Task: estimate the HSE06 at r2SCAN's lattice result for the carbon-nitrogen pair (C_Si–Nᵢ) in diamond cubic elemental silicon (Fd-3m) (charge -1, Cs symmetry, local vibrational mode: the 3rd highest of 5).
Answer: harmonic vibrational frequency (64-site supercell, single k-point) 664 1/cm